First-principles data

formula	symmetry	theory	range-separation parameter of the model dielectric function [Å⁻¹]
CsAuTe	Pmma, #51	a fit to the RPA's screening (on r2SCAN's bands)	1.13
InAsSe	Pbam, #55	a fit to the RPA's screening (on r2SCAN's bands)	1.16